* SmVO4 (I41/amd), electrons: HSE06 thermoelectric power (TEP) at room temperature with doping of 1e+18 per cubic centimetre -502 μV/K, thermoelectric power (TEP) at room temperature with doping of 1e+19 per cubic centimetre -306 μV/K, thermoelectric power (TEP) at room temperature with doping of 1e+20 per cubic centimetre -130 μV/K, thermoelectric power (TEP) at room temperature with doping of 1e+21 per cubic centimetre -34 μV/K